Calculated properties

an isolated pair of neutral Hf and Hg atoms, lowest electronic state found, relative to the separate atoms; scalar-relativistic ωB97M-V (remark: not checked against measurements; lacks spin-orbit coupling, which matters here); interatomic potential energy U(r) at r = 1.1 Å: 198.8 eV; interatomic potential energy U(r) at r = 1.2 Å: 128.1 eV; interatomic potential energy U(r) at r = 1.3 Å: 83.95 eV; interatomic potential energy U(r) at r = 1.4 Å: 55.81 eV; interatomic potential energy U(r) at r = 1.5 Å: 37.58 eV; interatomic potential energy U(r) at r = 1.6 Å: 25.57 eV